Calculated properties

With HSE06 hybrid DFT, we obtain for Si₁₆S₃₁ in P1, no. 1 a calculated minimum direct band gap of 3.21 eV.
Calculations on Sc₂MgO₄ in Fd3̄m, no. 227 with HSE06 hybrid DFT yield a calculated minimum direct band gap of 5.73 eV.
Calculations on Mo₂Ba₃O₆N₂ in R3̄m, no. 166 with HSE06 hybrid DFT yield a calculated minimum direct band gap of 4.50 eV.
With HSE06 hybrid DFT, we obtain for MgBaO₂ in Cmcm, no. 63 a calculated minimum direct band gap of 4.81 eV.
With HSE06 hybrid DFT, we obtain for ThCuCsSe₃ in Cmcm, no. 63 a calculated minimum direct band gap of 2.62 eV and a bandgap calculated with spin–orbit coupling (SOC) of 2.53 eV.
Calculations on CaB2O4 in Pbcn with HSE06 hybrid DFT yield a calculated minimum direct band gap of 7.29 eV.
With HSE06 hybrid DFT, we obtain for Sn₁₂Ge₄Si in Fd3̄m, no. 227 a calculated minimum direct band gap of 0.68 eV and a bandgap calculated with spin–orbit coupling (SOC) of 0.68 eV.
Calculations on TiGeO₄ in Cmcm, no. 63 with HSE06 hybrid DFT yield a calculated minimum direct band gap of 3.37 eV.